Calculated properties

Within r2SCAN ΔSCF on r2SCAN+rVV10 geometries, a surface Zn atom (bonded to 3 O, and to N of the adsorbate; 1.5 Å below the adsorbate-free surface's top heavy atom) beside intact adsorbed HfCp(NMe2)3 on clean amorphous InGaZnO4 surface (surface concentration Γ = 0.86 nm⁻²) (remark: its lab check passed, but had no case like this; one small patch, and a learned potential made the glass) is found to have a core-level Zn 2p3/2 binding-energy shift (relative to the substrate's own line) of -0.01 eV, an initial-state part of the Zn 2p3/2 shift (relative to the substrate's own line) of 0.11 eV and a final-state (screening) part of the Zn 2p3/2 shift (relative to the substrate's own line) of -0.12 eV.
A surface Zn atom (bonded to 4 O; 1.2 Å below the adsorbate-free surface's top heavy atom; one of 3 alike) beside the adsorbed product of the step O-H* + GaMe3 → O-GaMe2* + CH4 on hydroxylated wurtzite ZnO(0001), with 5.6 bridging OH per nm² (coverage 0.92 per nm²) was studied in HSE06 ΔSCF on r2SCAN+rVV10 geometries (remark: its lab check passed, but had no case like this; the slab has an unscreened polarization field; the slab's own field lowers the top's lines by roughly 0.2 eV against the substrate's; the product may have lower forms), where its core-level Zn 2p3/2 binding-energy shift (relative to the substrate's own line) equals 0.68 eV.